Computed values

Crystal	Space group	Case	Functional	Remark	ΔEf [eV per atom]	measured
BaSr2Sc2S6	I4mm, No. 107	-	PBE	doubtful: it includes the strain energy of another functional's geometry	-1.98	-
Al2B4PN5	C222, No. 21	-	r²SCAN	-	-0.87	-
La3Rh3SnSb2	Amm2, No. 38	-	PBEsol	-	-0.97	-
ordered In0.75Ga0.25S	P3m1, No. 156	-	LDA	-	-0.62	-
ZnCd3Te4	P-43m	-	PET-MAD-S 1.6 (machine-learned potential)	-	-0.58	-
PbSiAs2	R3m, No. 160	-	PBE+D3(BJ)	-	0.15	-
TiNbSi4	F222, No. 22	-	PET-MAD-S 1.6 (machine-learned potential)	-	-0.54	-
Hf2ZrS2Se4	P3m1	-	PET-OMat-S+D3(BJ) (machine-learned potential)	-	-1.46	-
Zr3C	P6322, No. 182	-	PBEsol	-	-0.41	-
δ-TiN	-	-	LDA	-	-2.27	formation enthalpy -334 kJ/mol
PtPdSi2	Pmn21, No. 31	-	PET-OMat-S (machine-learned potential)	-	-0.61	-
KAu4Sn2	I4/mcm	-	r²SCAN	doubtful: it includes the strain energy of another functional's geometry	-0.24	-
Tl2ZnGeSe4	I-42m, No. 121	-	PBEsol	-	-0.41	-
CoCu3	Pm-3m, No. 221	-	PBEsol	-	0.18	-
Ta2NbC3	Immm, No. 71	-	r²SCAN	doubtful: it includes the strain energy of another functional's geometry	-0.68	-
TaWSi4	Cmmm, No. 65	-	PBE	-	-0.34	-
In3Ga3As2P4	Cm, No. 8	-	PBE+D3(BJ)	doubtful: it includes the strain energy of another functional's geometry	-0.26	-
In2GaTe3	Immm, No. 71	-	LDA	-	-0.29	-
Hf2ZrS5Te	Cm	sheet, 1 layer	PBE+D3(BJ)	-	-1.45	-
ordered Hg0.125Zn0.875Te	Pm, No. 6	-	PBE	-	-0.34	-
ZnSnO3	C2/m	-	r²SCAN	-	-1.70	-
Ag2TaSbO6	R-3, No. 148	-	PBE	-	-1.46	-
Sn2GeC3Si4	Cm, No. 8	-	LDA	doubtful: it includes the strain energy of another functional's geometry	0.34	-
BaSr3F4Cl4	I4mm	-	PBE	-	-3.26	-
ordered MgGa0.5Al1.5O4	R-3m, No. 166	-	PBE	doubtful: it includes the strain energy of another functional's geometry	-2.72	-
PtPd3Ge4	Cmc21, No. 36	-	PBEsol	-	-0.52	-
CdSnSiGeO7	P1, No. 1	-	PBE+D3	doubtful: it includes the strain energy of another functional's geometry	-1.87	-
GaAlSe3	R32	-	PBEsol	-	-0.62	-
Hf2Ti2NbC2N3	Imm2	-	LDA	doubtful: it includes the strain energy of another functional's geometry	-1.75	-
Sn2Ge4Te3Se3	Cm, No. 8	-	PBEsol	-	-0.21	-
Al5GaP3As3	Cm, No. 8	-	PBEsol+D3	doubtful: it includes the strain energy of another functional's geometry	-0.46	-
Al2BP3	Pm, No. 6	-	SevenNet-0+D3(BJ) (machine-learned potential)	-	-0.34	-